Calculated properties

When a tantalum-for-hafnium substitution (Ta_{Hf}) in Ba2HfSe4 [P21/m] (1 in 4) is calculated with LDA, the net spin magnetisation per cell is 0.984 μB and the largest on-site spin moment is 0.410 μB.

We ran r²SCAN on a gallium-for-germanium substitution (Ga_{Ge}) in ordered Ge0.5Si2Sn0.5C2 [I-4] (1 in 4) and found that its net spin magnetisation per cell is 1 μB and its largest on-site spin moment is 0.112 μB.